When a free-standing (001) film of 3 cation layers cut from polar orthorhombic (Pca21) HfO2 (polar axis c, 1×2 cell, with 1 × (O²⁻ added on the positive face and O²⁻ taken off on the negative face) per 52 Å² cell) is calculated with r2SCAN on r2SCAN+rVV10 geometries (remark: not checked against measurements), the polymorph energy of the bulk from which the slab was cut, measured from the monoclinic (P21/c) bulk is 61.7 meV per cation. When a vacuum-separated Hf₀.₅Zr₀.₅O₂ (011) slab containing 8 cation planes and constructed from the non-centrosymmetric orthorhombic structure (space group Pca2_1) (polarization along c, Hf and Zr on alternating planes, (1×2) surface cell of 75 Å² with 3 extra F⁻ on the positive side and 3 F on O sites on the negative side) is calculated with PBEsol on r2SCAN+rVV10 geometries (remark: not checked against measurements), the polymorph energy of the bulk from which the slab was cut, measured from the monoclinic (P21/c) bulk is 55.2 meV per cation and the E_vac(P+ face) − E_vac(P− face) is -0.03 eV.